DFT results

* WCo7P2 in I4/mmm: r2SCAN largest atomic moment 1.11 μB, magnetisation 0.19 T, size of the spin polarisation at Fermi level 11 %, lead of parallel spins over the best other order 14.9 meV per magnetic atom
* K3Au3As2 (potassium gold arsenide) in R-3m, rhombohedral: r2SCAN+rVV10 density 6.66 g/cm³, energy above competing phases -53 meV/atom, cohesive energy 3.08 eV/atom
* LiTi2Al in Fm-3m: PBE volume 16.0 Å³ per atom
* Cs2TiTe3 (cesium titanium telluride) in Cmcm, orthorhombic: PBE net moment 0.00 μB per atom